| formula | symmetry | method | result |
|---|---|---|---|
| calcium bismuth selenide CaBi₂Se₄ | Cmcm, no. 63 | r2SCAN+rVV10 | occupation n_6s per Bi atom 2.0; normalized first moment of the occupied Bi 6s projected density of states about the VBM -10.27 eV; occupation n_6p per Bi atom 2.3; occupation n_4p per Se atom 4.8; normalized first moment of the occupied Se 4p projected density of states about the VBM -2.09 eV |
| neodymium platinum antimonide NdPtSb | P6₃mc, no. 186 | r²SCAN | occupation n_5p per Sb atom 3.6; occupied Sb 5p band centre relative to E_F -3.59 eV |
| Y₅P₄O | I4, no. 79 | r²SCAN | occupation n_4d per Y atom 1.9; occupied Y 4d band centre relative to E_F -3.66 eV; occupation n_3p per P atom 4.0; occupied P 3p band centre relative to E_F -3.08 eV; occupation n_2p per O atom 4.9; occupied O 2p band centre relative to E_F -4.89 eV |
| MgZrIr4Zn2 | P4/mmm | r²SCAN | occupation n_4d per Zr atom 3.1; occupied Zr 4d band centre relative to E_F -3.11 eV; occupation n_5d per Ir atom 8.3; occupied Ir 5d band centre relative to E_F -2.39 eV; occupation n_3d per Zn atom 10; occupied Zn 3d band centre relative to E_F -6.78 eV |
| Mg₄Zr₃ intermetallic | I4/mmm, no. 139 | r²SCAN | occupation n_4d per Zr atom 3.3; occupied Zr 4d band centre relative to E_F -1.43 eV |
| C₁₂H₉Cl₄N₂O₂ | P1̄, no. 2 | r2SCAN+rVV10 | occupation n_2p per N atom 3.2; normalized first moment of the occupied N 2p projected density of states about the VBM -6.39 eV; occupation n_3p per Cl atom 5.0; normalized first moment of the occupied Cl 3p projected density of states about the VBM -4.42 eV |
| Y₁₂Ni₆Ga intermetallic | Im3̄, no. 204 | r²SCAN | occupation n_4p per Ga atom 2.7; occupied Ga 4p band centre relative to E_F -1.38 eV |
| Ba6Zn6HfS14 | I4/mcm | r²SCAN | occupation n_5p per Ba atom 6.0; normalized first moment of the occupied Ba 5p projected density of states about the VBM -12.25 eV; occupation n_3d per Zn atom 10; normalized first moment of the occupied Zn 3d projected density of states about the VBM -6.29 eV; occupation n_5d per Hf atom 2.7; occupation n_3p per S atom 5.3 |